r2SCAN+rVV10 gives CdClI in P21/m, monoclinic a shear modulus (VRH average) of 7.90 GPa, a VRH-averaged elastic modulus E of 20.61 GPa and a Poisson's ratio (Hill) of 0.305.
SevenNet-l3i5 (machine-learned potential) gives NbWAl2Rh2 in Imm2 a shear modulus (VRH average) of 69.08 GPa, a VRH-averaged elastic modulus E of 188.0 GPa, a Poisson's ratio (Hill) of 0.360, a longitudinal wave speed cL in a polycrystal of 5.650 km/s, an aggregate shear-wave velocity VS of 2.639 km/s and a θD from elastic constants of 358.9 K.